DFT results

r²SCAN run on Σ13 (431)[-111] symmetric tilt grain boundary in bcc Mo, loaded along the interface normal at 0 K with lateral lattice parameters held, 40-site bicrystal, 2.7 Å narrowest in-plane repeat, 13 Å between GBs, 450 eV cutoff, strain with respect to the clean bicrystal's length finished: length of the Mo–Mo bond that lengthens most under the load, at 0% strain = 2.49 Å, maximum void radius under 0% tensile strain, atomic radii not subtracted = 2.0 Å